Q: What does DFT (r2SCAN) give for Hf2CSb (P6_3/mmc, No. 194)?
A: The enthalpy of formation is -0.9 eV atom⁻¹.

Task: estimate the r²SCAN+D3(BJ) result for Nb2S9 (P-1, No. 2).
Answer: enthalpy of formation -0.8 eV atom⁻¹

Q: What does MACE-MPA-0 (machine-learned potential) give for Mn2Cr3AlSe8 (R-3m, No. 166)?
A: The K0 is 68 GPa.

Task: estimate the DFT (r2SCAN) result for a (11-20)-oriented surface of In5N3P2 (R3m, No. 160) (thickness t = 7.5 Å).
Answer: valence band maximum below the vacuum level 5.4 eV

Task: estimate the hybrid DFT (HSE06) result for Rh_Si in Ba3SiO5 (I4/mcm, No. 140) (on 1 of 4 sublattice sites) (remark: doubtful).
Answer: computed largest gap near EF 2.017 eV

Task: estimate the r²SCAN+rVV10 result for a (110)-oriented surface of ScNiSn (F-43m, No. 216) (thickness t = 10.8 Å).
Answer: computed energy gap 0.0 eV

Q: What does v2-sregTM give for Pd3In (Pm-3m, No. 221)?
A: The density of electronic states g(E) within roughly 0.2 eV on either side of the Fermi level is 0.796 states/eV per atom and the ⟨vF⟩ is 3.540 10⁵ m/s.

Task: estimate the HISS result for Ca2Au3Bi (P6/mmm, No. 191) (remark: doubtful).
Answer: density of electronic states g(E) within roughly 0.4 eV on either side of the Fermi level 0.280 states/eV per atom

Task: estimate the HSEsol result for the (11-20) surface of In2GaPSb2 (P3m1) (8.7 Å film).
Answer: CBM depth below vacuum 3.8 eV

Q: What does PET-OMat-S (machine-learned potential) give for Rb2CaSn2Se4 (C2/m)?
A: The K0 is 20 GPa.

Task: estimate the hybrid DFT (HSE06) result for Cd5ZnS4TeSe (Pm, No. 6).
Answer: enthalpy of formation -0.7 eV atom⁻¹

Q: What does HSE12s give for the (101) surface of ZrNb4Mn5 (P4/mmm) (9.0 Å film)?
A: The density of electronic states g(E) within roughly 0.2 eV on either side of the Fermi level is 0.544 states/eV per atom, the spin polarization ratio near the Fermi energy is -15.29 % and the maximum spin magnetic moment on a single atom is 4.350 Bohr magnetons.